First-principles data

Calculations on Mo3Rh (Pm-3n) with PBEsol yield an atomic volume of 15.0 Å³/atom.
With PBEsol, we obtain for AuGeInS2Se2 (#5) (uniaxial strain ∥ [100]: -1.6%) a conduction-band effective mass of 0.09 m0.
Calculations on Al4AsGa2P5 (#8) with PET-OMAD-S+D3(BJ) (machine-learned potential) yield a Debye temperature from elastic constants of 437.2 K.
Calculations on Br6In2NaY (#146) with DD-PBE0 yield a theoretical smallest direct gap of 4.766 eV.
Calculations on SiH8 (I-4m2) (at 1 GPa) with LDA yield a harmonic average of the effective mass of holes over crystal directions of 1.142 m0.
Calculations on Au2Ga4Sc3 (#12) with PBEsol yield a density of states within about 0.2 eV of the Fermi energy of 0.554 states/eV per atom.
With LAK, we obtain for rock-salt YSe (Fm-3m) (+1.6% uniaxial strain along [001]) a density of states within about 0.2 eV of the Fermi energy of 0.519 states/eV per atom, a mean carrier speed at the Fermi energy of 8.093 10⁵ m/s, an E(ε) − E(0) of 3.066 meV/atom and a uniaxial stress (+ tensile, − compressive) of 2.620 GPa.
Calculations on CrHfN3V (#156) with r2SCAN yield a density of states within about 0.2 eV of the Fermi energy of 0.419 states/eV per atom, a spin polarisation near the Fermi level of 15.76 % and a maximum local spin moment of 2.348 μB.
With r2SCAN, we obtain for Mn3Ir13 (Amm2) (remark: not the ground state) a longitudinal wave speed c_L in a polycrystal of 5.252 km/s, a v_t (polycrystal) of 3.057 km/s and a Debye temperature from elastic constants of 418.3 K.
With LAK, we obtain for AgAl2CuS4 (#121) a conduction-band effective mass of 0.28 m0.
With PBEsol, we obtain for RhV (#51) a ΔH_f of -0.37 eV per atom.
With PET-OMAD-S+D3(BJ) (machine-learned potential), we obtain for yttrium heptatantalate (#188) (+0.5% biaxial strain parallel to (0001)) an atomic volume of 12.2 Å³/atom.